Compound & Symmetry & Functional & Surface energy γ [J m-2] \\
\hline
(01-12) VMoC surface & P3m1 & r2SCAN & 2.76 \\